Computed values

* silicon telluride (Si2Te3) (No. 1), temperature: 300: derived from AMSET without the carriers' screening of phonons (r2SCAN's bands fitted to HSE06's, with spin-orbit coupling), and from the phonons' Boltzmann equation (r2SCAN+rVV10) peak n-type ZT at 600 K with the lattice thermal conductivity scaled from 300 K 0.51